Simulation summary

B3LYP-D4/C-PCM with no outer waters gives aqueous [In(NH2OH)2(H2O)4]³⁺ (octahedral, singlet, ligand bound by 2 O on N, protonated at amine N ×2; ligand, in any protonation state: hydroxylamine) a shortest bond length from In to the ligand's O on N of 2.132 Å, a longest bond length from In to the ligand's O on N of 2.155 Å, a shortest In–O$_{w}$ bond distance of 2.208 Å and a max. indium–water bond length r(In–O$_{w}$) of 2.253 Å.